ordered In0.2Ga0.6Al0.2P (P1) by hybrid DFT (HSE06) -> computed widest gap near the Fermi level 2.126 eV, computed gap between filled and empty levels 2.126 eV
NaBa3Ta2O9 (P-3m1), F substituting for O (next to 2 Ta), 1 in 18 by DFT (PBEsol) -> lattice constant a 5.846 Å, lattice constant c 7.323 Å, mean distance from the doped site to its 2 nearest neighbours 2.304 Å, change in volume per atom 0.962 %
intermetallic ZrNbMoIr (F-43m) by PET-OMat-S (machine-learned potential) -> bulk modulus 204 GPa
intermetallic YScRuAg (P4mm) by r2SCAN+rVV10 (remark: doubtful: it includes the strain energy of another functional's geometry) -> energy of formation -0.46 eV/atom
intermetallic Ti6PtAu (Pm-3), Cu substituting for Au (Cu_{Au}), 1 in every 4 substituted by r2SCAN+SOC -> density of states within about 0.4 eV of the Fermi level 1.109 states/eV per atom
Fe3SnGe, (10-11) film, about 8 Å thick (on the ordered crystal's own axes) by DFT (PBEsol) -> density of states within about 0.2 eV of the Fermi level 0.790 states/eV per atom, spin polarisation near the Fermi level -8.14 %, largest spin moment on one atom 2.175 μB
Cs3As2Cl9 (P-3m1) by hybrid DFT (HSE06) -> computed widest gap near the Fermi level 3.423 eV, computed gap between filled and empty levels 3.423 eV
intermetallic Ta2WRu (Fm-3m), neutral Ru antisite on the W site (Ru_{W}), 32-atom supercell, referenced to the pure elements by DFT (PBEsol) -> defect formation energy -0.27 eV
Ba2MgAu3Ge4 (barium magnesium gold germanide) (P-4m2), Ga substituting for Ge (Ga_{Ge}) (site 1 of 3), 1 in every 16 substituted by DFT (r2SCAN) -> density of states within about 0.4 eV of the Fermi level 0.361 states/eV per atom
intermetallic La4Y4Sc (I4/mmm) by DFT (r2SCAN) -> density of states within about 0.2 eV of the Fermi level 1.653 states/eV per atom
intermetallic NbRuCo4 (F-43m), Ir substituting for Co (Ir_{Co}), 1 in every 16 substituted by HISS (remark: doubtful: the cells may be in different spin or electronic states, so their differences needn't come from the stated change) -> density of states within about 0.4 eV of the Fermi level 0.346 states/eV per atom, spin polarisation near the Fermi level -9.92 %, net spin moment of the cell 33.07 μB, largest spin moment on one atom 2.186 μB
B1 lead telluride, Mg substituting for Pb (Mg_{Pb}), 1 in every 16 substituted by DFT (PBEsol) -> substitution energy -0.66 eV